Simulation summary

We ran HSE06 on HfO2:(Y,F) in the polar Pca2₁ phase, 12.5% cation-site Y and 6.25% anion-site F (stress-free, one quasi-random Hf28Y4O60F4 cell) (remark: not checked against measurements) and found that its mean optical permittivity is 4.23.